Computed values

formula, theory, remark, migration barrier of the pair of substitutional Mg and a vacancy on Mo sites (along [001]) [eV], migration barrier of the pair of substitutional Mg and a vacancy on Mo sites (along [1-20]) [eV], migration barrier of the Mg interstitial or interstitialcy (along [1-20]) [eV]
Mg diffusion along the Σ = 5 symmetrical [001] tilt boundary on the (210) plane in body-centred cubic Mo, r2SCAN, this method missed its lab check; may depend on the cell's width, 2.27, 2.76, 1.92